Calculated properties

When the Li_Al defect in AlN (charge +1, spin 3/2, about C3v symmetry, nucleus: Li with 4 N at 2.01 to 2.10 Å, part of the defect, 2.09 Å from the atom with the most spin) is calculated with r2SCAN on HSE06 geometries, the isotropic ⁷Li hyperfine coupling a is -7.12 MHz, the axial ⁷Li hyperfine coupling b (A∥ = a + 2b) is -0.91 MHz, the quadrupole coupling eQVzz/h of ⁷Li is 0.12 MHz and the net spin on the atom (in its Voronoi cell) is 0.117 electrons.